compound; symmetry; case; measured; method; remark; result
Ca2Ga2O5; Ima2; Pb substituting for Ca, 1 in 8; -; DFT-LDA; -; "calculated widest gap in the density of states around EF 2.243 eV; calculated HOMO-LUMO gap 2.243 eV"
HfSSe; -; neutral Se-on-Hf antisite (next to 2 S and 4 Se) in a sheet, 36-atom cell; -; HSE; -; "calculated widest gap in the density of states around EF 1.818 eV; calculated HOMO-LUMO gap 1.818 eV"
K3Ag3Os3I2Cl16; P1; far pair; -; HSEsol; -; "calculated widest gap in the density of states around EF 1.192 eV; calculated HOMO-LUMO gap 1.165 eV; total magnetization of the cell 6 μB; max. atomic spin moment ms 1.353 μB"
ScGeTaO6; P4_2nm; substitutional Pb impurity at the Sc site, substituted fraction x = 1/4; -; TM; -; "calculated widest gap in the density of states around EF 1.008 eV; calculated HOMO-LUMO gap 0.000 eV"
ordered ZnSe0.5Te0.5; I-42d; -; ZnSe0.5Te0.5 (alloy, F-43m): band gap = 2.3 eV; r2SCAN+D3(BJ)+SOC; -; "calculated widest gap in the density of states around EF 1.629 eV; calculated HOMO-LUMO gap 1.629 eV"
ordered Mg0.5Zn0.5Se; Cm; substitutional Al impurity at the Zn site (site 1 of 4), substituted fraction x = 1/8; -; r2SCAN+D3(BJ); -; "calculated widest gap in the density of states around EF 2.300 eV; calculated HOMO-LUMO gap 0.000 eV"
Cs2IrOCl5; Cmcm; substitutional N impurity at the O site, substituted fraction x = 1/4; -; GW (G0W0 from r2SCAN); doubtful; calculated widest gap in the density of states around EF 2.678 eV
Mg2Pb3S3Se2; Cm; -; -; HSE; -; "calculated widest gap in the density of states around EF 1.029 eV; calculated HOMO-LUMO gap 1.029 eV"